Computed values

At the r²SCAN level, orthorhombic TlAuF4 (space group Immm) shows a density of 7.87 g/cm³, an energy above competing phases of 47 meV/atom and a cohesive energy of 3.06 eV/atom. According to HSE06, orthorhombic ThSe2 (space group Pnma) has a calculated least direct gap of 1.13 eV. At the HSE06 level, rhombohedral Li3Y2P3 (space group R-3m) shows a calculated least direct gap of 1.34 eV. According to r2SCAN+U+rVV10, orthorhombic PbMn2O4 (space group C222_1) has a density of 7.40 g/cm³.